{"formula": "Ta2KRbTe2O12", "sg": "P312, trigonal", "xc": "HSE", "net magnetization [μB/atom]": 0.00}
{"formula": "Be20PoS19", "sg": "I-4", "xc": "r²SCAN", "net magnetization [μB/atom]": 0.00}
{"formula": "AlNi2NaO6", "sg": "C2/m, monoclinic", "xc": "r²SCAN", "net magnetization [μB/atom]": 0.00}
{"formula": "Nb2Li5NaSi8O24", "sg": "P1, triclinic", "xc": "r²SCAN", "net magnetization [μB/atom]": 0.00}